At the DFT (PBEsol) level, the (0 1 0) surface plane of RuNiCu (Imm2, #44) (9.0 Å film) shows a work function of 5.11 eV.
According to r2SCAN meta-GGA, a (101) slab of BaMg (about 12 Å thick, with Sr for the outermost Ba) has a work function of 2.72 eV.
According to HSE06 hybrid DFT, I substituting for Se (3-fold site) in a sheet of HfSe3 (1 in 48) has a work function of 5.59 eV.
According to r2SCAN meta-GGA, a nanosheet of Sn2S3Te (Pmc2_1, #26) (2 layers) (remark: doubtful) has a work function of 5.83 eV.